Computed values

## (10-10)-oriented InAl<sub>2</sub> surface [P-3m1], 13.3 Å film
GGA-PBE results
vacuum work function: 4.0 eV

## Mo<sub>4</sub>STe<sub>7</sub> [Pm], two-dimensional crystal, 2 layers
optB86b-vdW results
remark: doubtful
vacuum work function: 4.6 eV